| crystal | symmetry | case | method | remark | result |
|---|---|---|---|---|---|
| tetragonal Nb4N5 | I4/m, No. 87 | P incorporated on the N sublattice (4-fold site), dopant: P, 20% | DFT (PBEsol) | - | electronic DOS in a window of about ±0.4 eV centered on the Fermi energy 0.447 states/eV per atom |
| K5AuBi2 | R-3m | neutral K-on-Au antisite, 32-atom cell, from the pure elements | PET-OMat-S (machine-learned potential) | - | energy of formation 1.49 eV |
| ZrSn3S7Se | Pm | sheet, 1 layer | r2SCAN+D3(BJ) | - | conduction band minimum below the vacuum level 5.79 eV |
| triclinic Ga5NbSe9 | P1, No. 1 | closely spaced dopants | r2SCAN meta-GGA | - | binding energy Eb of the defect pair (negative for attraction) -0.583 eV |
| LiLuNiGe | F-43m | - | HSE06 hybrid DFT | - | computed largest gap near EF 0.737 eV; computed electronic gap between occupied and empty levels 0.737 eV |
| MnSbTe | - | neutral Te on the Sb site in a sheet, 36-site supercell | DFT (PBEsol) | - | thickness between the outermost atoms 3.667 Å; avg. 1NN radial relaxation around the defect (+ outward, − inward) -0.005 Å; largest displacement magnitude among host-lattice atoms 0.078 Å |
| monoclinic NbTaTi3(110) surface | C2/m, No. 12 | 6.4 Å thick film | BEEF-vdW | doubtful: it includes the strain energy of another functional's geometry | γ_surf 2.17 J/m² |
| HfZrSe3Te | C2/m | - | PET-OMat-S+D3(BJ) (machine-learned potential) | - | volume 25.7 Å³/atom |
| trigonal Cu2Ni7(11-20) surface | P-31m, No. 162 | 8.5 Å thick film | r2SCAN meta-GGA | - | γ_surf 2.34 J/m² |
| monoclinic Li4SiGeS6 | Cm, No. 8 | - | PBEsol+D3(BJ) | - | electron effective mass 0.44 m_e |
| CoNi6Cu | P4/mmm | neutral Cu-on-Ni antisite (next to 4 Co and 8 Ni), 32-atom cell | r2SCAN meta-GGA | - | avg. 1NN radial relaxation around the defect (+ outward, − inward) 0.013 Å; largest displacement magnitude among host-lattice atoms 0.021 Å |
| rhombohedral GaAu2PdSc4 | R-3m, No. 166 | neutral Pd on the Sc site (14-fold site), 32-site supercell | r2SCAN meta-GGA | - | avg. 1NN radial relaxation around the defect (+ outward, − inward) -0.009 Å; largest displacement magnitude among host-lattice atoms 0.298 Å |
| hexagonal lanthanum bromide(0001) surface | P63/m, No. 176 | 15.6 Å thick film | DFT (PBEsol) | - | conduction band minimum below the vacuum level 3.41 eV |
| hexagonal Al3ZnMg3 | P63/m, No. 176 | - | PET-MAD-S 1.6 (machine-learned potential) | - | formation energy 0.01 eV atom⁻¹ |
| tetragonal CuIrMg4(110) surface | P4/mmm, No. 123 | 9.1 Å thick film | HSE03 | - | electronic DOS in a window of about ±0.2 eV centered on the Fermi energy 0.394 states/eV per atom |
| rhombohedral Zr2HfS6 | R-3, No. 148 | nanosheet, 2-layer slab | HSE06+D3 | - | computed minimum vertical band gap 2.450 eV |
| hexagonal BiSnAu2(11-20) surface | P-6m2, No. 187 | 6.7 Å thick film | HSE06 hybrid DFT | doubtful: it includes the strain energy of another functional's geometry | γ_surf 0.57 J/m² |
| tetragonal Mo8Ta(100) surface | I4/mmm, No. 139 | 9.4 Å thick film | HSE06 hybrid DFT | - | computed band gap 0.00 eV |
| monoclinic Pt2SSe2Te | Cm, No. 8 | - | HSE06+D3(BJ) | - | electronic DOS in a window of about ±0.4 eV centered on the Fermi energy 0.115 states/eV per atom |
| monoclinic AgCa5 | C2/m, No. 12 | - | r2SCAN meta-GGA | - | volume 37.1 Å³/atom |
| HfTiMoSi6 | P2 | Ta substituting for Ti, 1 in 4 | optPBE-vdW | - | electronic DOS in a window of about ±0.4 eV centered on the Fermi energy 0.288 states/eV per atom |
| B2 PtAl | Pm-3m | (110) surface, 4.3 Å film | r2SCAN meta-GGA | - | E_vac − EF 5.04 eV |
| orthorhombic Au3Pd4(110) surface | Immm, No. 71 | 11.4 Å thick film | r2SCAN meta-GGA | - | average nearest-neighbor distance 2.805 Å; extent of the slab's atomic coordinates along the surface normal 9.320 Å; separation of the closest pair of atoms 2.788 Å |
| rhombohedral Zr2HfSrN4 | R3m, No. 160 | Mo incorporated on the Zr sublattice (site 2 of 2), 1/8 substitution | PBEsol+DMFT | - | largest persistent d-electron local moment in the paramagnet 0.142 Bohr magnetons; instantaneous d-shell moment (maximum over sites) 1.679 Bohr magnetons |
| triclinic Zn5HgS4Se2 | P1, No. 1 | neutral Hg on the S site (site 1 of 4), 24-site supercell | HSEsol | - | computed largest gap near EF 0.824 eV; computed electronic gap between occupied and empty levels 0.210 eV |
| tetragonal GaRhZr4(100) surface | I422, No. 97 | 6.6 Å thick film | r2SCAN+D3(BJ)+SOC | doubtful: it includes the strain energy of another functional's geometry | γ_surf 2.19 J/m² |
| NbVAu | Cmmm | - | HSE12 | - | bulk modulus K 194 GPa |
| rhombohedral Ti3Hf4N7 | R3m, No. 160 | C incorporated on the N sublattice (site 5 of 7), dopant: C, 14.3% | AM05 | - | electronic DOS in a window of about ±0.4 eV centered on the Fermi energy 0.332 states/eV per atom |
| tetragonal AgAuMg2Ba | I4mm, No. 107 | - | r2SCAN+SOC | - | computed band gap 0.00 eV |
| NiAs-type PtSn | P63/mmc | Si substituting for Sn, 1 in 24 | r2SCAN+SOC | - | electronic DOS in a window of about ±0.4 eV centered on the Fermi energy 0.325 states/eV per atom |
| monoclinic Zn4HgSTe4 | Cm, No. 8 | neutral Zn-site vacancy (next to 4 Te), 30-site supercell | r2SCAN meta-GGA | - | avg. 1NN radial relaxation around the defect (+ outward, − inward) -0.159 Å; largest displacement magnitude among host-lattice atoms 0.269 Å |
| monoclinic Zn5PtY2 | P21/m, No. 11 | neutral Zn on the Pt site, 32-site supercell | r2SCAN+D3(BJ)-ATM+SOC | - | electronic DOS in a window of about ±0.4 eV centered on the Fermi energy 0.473 states/eV per atom |